First-principles data

| Compound | System | Functional | Remark | Change in vacuum level on adsorption [eV] | Absolute net spin population of the adsorbate from Hirshfeld analysis [Bohr magnetons] |
|---|---|---|---|---|---|
| atomic H adsorbed on Si(111), with one CH3 on each top Si atom | coverage 0.87 per nm² | r2SCAN+rVV10 | the gap nearly closes, so it's sensitive to the cell and method; at best metastable, as a reacted form is lower in r2SCAN+rVV10; a bond of the surface opens | -0.09 | 0.03 |